Calculated properties

- cubic CsCaIrH6 in F-43m, no. 216: DFT (PBEsol) (remark: doubtful: the cell is unstable against strain in DFT) elastic constant C11 55.64 GPa, elastic constant C12 23.50 GPa
- tetragonal MgZnO2 in I41/amd, no. 141, -2.25% biaxial strain in (001), no Poisson relaxation: WC energy relative to the unstrained cell 13.25 meV/atom, mean in-plane stress, positive in tension -10.27 GPa
- tetragonal Cu2CdGeTe4 in I-42m, no. 121, -1.6% [001] uniaxial strain: DFT (PBEsol) (remark: without LO-TO splitting) highest zone-center phonon 221 cm⁻¹
- tetragonal TaRu3 in I4/mmm, no. 139: DFT-LDA calculated band gap 0.0 eV